DFT results

Within r2SCAN ΔSCF on r2SCAN+rVV10 geometries, an N atom (in C2H6N; bonded to 2 C, and to Si of the surface) of the adsorbed product of the step SiMe3(NMe2) → SiMe3* + NMe2* on α-quartz SiO₂(0001) with Si–O–Si bridges closing the surface and no hydroxyls (at a coverage of 0.70/nm²) (remark: its lab check passed, but had no case like this; the product may have lower forms) is found to have a BE(N 1s) relative to E_vac of the surface prior to adsorption (single-line experimental calibration) of 404.14 eV.

Within PBEsol ΔSCF on r2SCAN geometries, the (Cd_{Ga}–O_{P}) defect complex in zinc blende GaP [F-43m, cubic] (charge -2, atom: Cd with 1 O at 2.32 Å, 3 P at 2.57 to 2.72 Å and 1 Ga at 2.79 Å, part of the defect) (remark: such values missed their lab check, which had only other elements; one k-point can split like atoms by about 0.3 eV) is found to have a Cd 3d core-level binding energy shift relative to substitutional Cd on the Ga site in charge state -1 of -0.41 eV.

Within DFT (r2SCAN), AlP [F-43m] (in tension along [110], other stresses relaxed) is found to have a volume change at 15% tensile strain of 5.5 %, a volume change at 17.5% tensile strain of 6.0 %, a volume change at 20% tensile strain of 6.3 %, a volume change at 22.5% tensile strain of 6.4 %, a volume change at 25% tensile strain of 6.2 % and a volume change at 27.5% tensile strain of 5.0 %.

A Zn atom (bonded to 4 O at 1.94 to 2.00 Å) in a-GaZnO (Ga:Zn = 5:1) (defect-free quenched configuration #7) was studied in HSE06 on r2SCAN geometries (remark: such values missed their lab check; a learned potential made the glass), where its QCC C_Q for Zn-67 equals 15.8 MHz.

the reaction Al(N(CH3)2)(acac)* → Al(acac)* + N(CH3)2* on Al/Cu-terminated η2-CuAl(001) (axes b < c < a) (acac: acetylacetonate) was studied in r2SCAN+rVV10//rev-vdW-DF2 (remark: the same calculation in rev-vdW-DF2 missed its lab check; the saddle has no imaginary mode on a rigid slab), where its activation barrier relative to the adsorbed reactant equals 1.48 eV.

A Zr atom (bonded to 6 O at 2.00 to 2.64 Å and 1 Al at 2.89 Å; 1.8 Å from the defect's centre; 0.3 Å into the amorphous ZrO2 from the interface) at an O vacancy (charge 0; 0.5 Å into the amorphous Al2O3 from the interface) in a stack of amorphous ZrO₂ film on amorphous Al₂O₃ was studied in PBEsol ΔSCF on HSE06 geometries (remark: atoms' shifts narrowly missed their lab check; one small model of the interface), where its Zr 3d core-electron binding energy shift (ΔCEBE), zeroed at the interior average of the amorphous ZrO₂ film without the defect equals -0.27 eV, its Zr 3d ΔBE (initial-state part, ref. mean BE inside a-ZrO₂ without the defect) equals -0.01 eV and its final-state relaxation component of the zirconium 3d photoemission shift from the average line inside the amorphous ZrO₂ before the defect is introduced equals -0.26 eV.

Within LAK on r2SCAN geometries, an O atom (bonded to 3 In; 2.55 Å from the defect) at an O vacancy holding one H (charge -1; as H on metal; the missing O was bonded to 1 In and 2 Ga; nearest metals Ga at 1.6 Å, Ga at 1.6 Å, In at 2.3 Å, In at 3.4 Å and Ga at 3.6 Å) in amorphous In-Ga oxide (In:Ga = 1:1) (remark: such values missed their lab check; a learned potential made the glass; metals trap two of the electrons, and in HSE06 such forms are almost never as stable as charge +1) is found to have a nuclear quadrupole coupling constant C_Q of ¹⁷O of 3.22 MHz.

The (P_{Si}–Sc_{Si}) defect complex in 4H-SiC [P6₃mc, hexagonal] (4H polytype, +1 charge state, C1 symmetry) was studied in PBEsol at r2SCAN's lattice, where its mean P–C distance (defect P to 2 C neighbours) equals 1.781 Å.